{"compound": "Gd2LuSbO7", "space_group": "Imma", "method": "DFT (r2SCAN)", "mean Bader basin volume (Gd) [Å³]": 14.7, "mean Bader basin volume (Lu) [Å³]": 11.8, "mean Bader basin volume (Sb) [Å³]": 8.9, "mean Bader basin volume (O) [Å³]": 13.9}
{"compound": "YScNiRu", "space_group": "P4mm", "method": "DFT (r2SCAN)", "mean Bader basin volume (Y) [Å³]": 14.8, "mean Bader basin volume (Sc) [Å³]": 10.6, "mean Bader basin volume (Ni) [Å³]": 21.0, "mean Bader basin volume (Ru) [Å³]": 24.1}
{"compound": "Li2PbCeCl8", "space_group": "P-1", "method": "r²SCAN+rVV10", "mean Bader basin volume (Li) [Å³]": 3.7, "mean Bader basin volume (Pb) [Å³]": 24.3, "mean Bader basin volume (Ce) [Å³]": 17.7, "mean Bader basin volume (Cl) [Å³]": 34.1}
{"compound": "Bi12PtCl12", "space_group": "P1", "method": "r²SCAN+rVV10", "mean Bader basin volume (Bi) [Å³]": 30.4, "mean Bader basin volume (Pt) [Å³]": 24.8, "mean Bader basin volume (Cl) [Å³]": 30.4}
{"compound": "La3CF5", "space_group": "C2/c", "method": "DFT (r2SCAN)", "mean Bader basin volume (La) [Å³]": 20.0, "mean Bader basin volume (C) [Å³]": 21.2, "mean Bader basin volume (F) [Å³]": 14.6}
{"compound": "RbGa7", "space_group": "R-3m", "method": "DFT (r2SCAN)", "mean Bader basin volume (Rb) [Å³]": 28.3, "mean Bader basin volume (Ga) [Å³]": 21.6}
{"compound": "AmV(PO4)2", "space_group": "C2/m", "method": "r²SCAN+U", "mean Bader basin volume (Am) [Å³]": 18.3, "mean Bader basin volume (V) [Å³]": 8.0, "mean Bader basin volume (P) [Å³]": 2.8, "mean Bader basin volume (O) [Å³]": 14.4}
{"compound": "Ba2YScO5", "space_group": "Cmc2_1", "method": "DFT (r2SCAN)", "mean Bader basin volume (Ba) [Å³]": 23.5, "mean Bader basin volume (Y) [Å³]": 12.8, "mean Bader basin volume (Sc) [Å³]": 9.3, "mean Bader basin volume (O) [Å³]": 16.0}
{"compound": "tunisite (NaCa2Al4(CO3)4(OH)8Cl)", "method": "r²SCAN+rVV10", "mean Bader basin volume (Na) [Å³]": 9.4, "mean Bader basin volume (Ca) [Å³]": 12.0, "mean Bader basin volume (Al) [Å³]": 3.2, "mean Bader basin volume (H) [Å³]": 1.9, "mean Bader basin volume (C) [Å³]": 3.2, "mean Bader basin volume (O) [Å³]": 14.5}
{"compound": "Y6ZnTe3Se2", "space_group": "C2/m", "method": "r²SCAN+rVV10", "mean Bader basin volume (Y) [Å³]": 16.9, "mean Bader basin volume (Zn) [Å³]": 34.0, "mean Bader basin volume (Te) [Å³]": 39.9, "mean Bader basin volume (Se) [Å³]": 32.5}
{"compound": "Sc2Ti3TaN6", "space_group": "C2/m", "method": "DFT (r2SCAN)", "mean Bader basin volume (Sc) [Å³]": 8.3, "mean Bader basin volume (Ti) [Å³]": 8.0, "mean Bader basin volume (Ta) [Å³]": 10.8, "mean Bader basin volume (N) [Å³]": 11.8}
{"compound": "PdPtAl2", "space_group": "P21", "method": "DFT (r2SCAN)", "mean Bader basin volume (Pd) [Å³]": 21.0, "mean Bader basin volume (Pt) [Å³]": 25.5, "mean Bader basin volume (Al) [Å³]": 5.7}
{"compound": "GdCu4In", "space_group": "F-43m", "method": "DFT (r2SCAN)", "mean Bader basin volume (Gd) [Å³]": 16.3, "mean Bader basin volume (Cu) [Å³]": 14.2, "mean Bader basin volume (In) [Å³]": 20.4}
{"compound": "Ba2MgSbAs", "space_group": "Cmc21", "method": "r²SCAN+rVV10", "mean Bader basin volume (Ba) [Å³]": 30.0, "mean Bader basin volume (Mg) [Å³]": 8.3, "mean Bader basin volume (Sb) [Å³]": 60.6, "mean Bader basin volume (As) [Å³]": 45.1}
{"compound": "TlHfH2Cl8", "space_group": "C2/m", "method": "r²SCAN+rVV10", "mean Bader basin volume (Tl) [Å³]": 23.7, "mean Bader basin volume (Hf) [Å³]": 11.4, "mean Bader basin volume (H) [Å³]": 3.3, "mean Bader basin volume (Cl) [Å³]": 31.4}
{"compound": "CuSc2SbO6", "space_group": "R3", "method": "DFT (r2SCAN)", "mean Bader basin volume (Cu) [Å³]": 13.1, "mean Bader basin volume (Sc) [Å³]": 8.6, "mean Bader basin volume (Sb) [Å³]": 9.1, "mean Bader basin volume (O) [Å³]": 13.4}